Calculated properties

r2SCAN meta-GGA run on Y2CSe (space group P6_3/mmc, #194), Sb_Se, 1 of 8 replaced finished: ΔE_sub = 3.3 eV
GAM run on ordered TaAs0.4P0.6 (space group P-6m2, #187), Sb_P (site 2 of 2), 1 of 9 replaced (remark: doubtful: it includes the strain energy of another functional's geometry) finished: ΔE_sub = 2.8 eV
AM05 run on MgB4 (space group Pnma), Cu substituting for B (6-fold site), 1 in 32 (remark: doubtful: it includes the strain energy of another functional's geometry) finished: ΔE_sub = 2.9 eV
vdW-DF2 run on NbNi2Al5 (space group C2/m), Co substituting for Ni, 1 in 8 (remark: doubtful: it includes the strain energy of another functional's geometry) finished: ΔE_sub = 0.1 eV
r2SCAN meta-GGA run on Ag2ZnSnS4 (silver zinc tin sulfide) (space group I-4, #82), Pb_Sn, 1 of 4 replaced finished: ΔE_sub = 1.0 eV
r2SCAN meta-GGA run on PdP3 (palladium triphosphide) (space group Im-3, #204), B_P, 1 of 24 replaced finished: ΔE_sub = 1.1 eV
r2SCAN meta-GGA run on B20 PtAl (space group P2_13, #198), Mg_Al, 1 of 16 replaced finished: ΔE_sub = 0.8 eV
HSE06 hybrid DFT run on cesium mercury tin sulfide (Cs2Hg3Sn2S8) (space group P-1, #2), Al_Hg (3-fold site), 1 of 6 replaced (remark: doubtful: it includes the strain energy of another functional's geometry) finished: ΔE_sub = -1.3 eV
HSE06 hybrid DFT run on Sn4GeSi7 (space group P1), Ga substituting for Sn (site 2 of 4), 1 in 12 finished: ΔE_sub = -0.3 eV
PET-OMat-S (machine-learned potential) run on CdGa2SnO6 (space group C2/c), Bi substituting for Sn, 1 in 4 finished: ΔE_sub = 2.2 eV
HSE06+D3(BJ) run on HfTiSe3Te (space group P2_1/m, #11), In_Ti, 1 of 4 replaced (remark: doubtful: it includes the strain energy of another functional's geometry) finished: ΔE_sub = 2.8 eV
HSE06 hybrid DFT run on CaPtGeSi2 (space group I4mm, #107), Pb_Ge, 1 of 9 replaced finished: ΔE_sub = 1.2 eV